First-principles data

With RPA@r2SCAN, we obtain for ordered Al0.5Ga0.5Te (P4/mmm) an energy of mixing from GaTe and AlTe in the Fm-3m structure of -11.87 meV/atom.

Calculations on ordered Al0.75Ga0.25Te (Pm-3m) with r2SCAN (remark: doubtful) yield an energy of mixing from GaTe and AlTe in the Fm-3m structure of -7.512 meV/atom.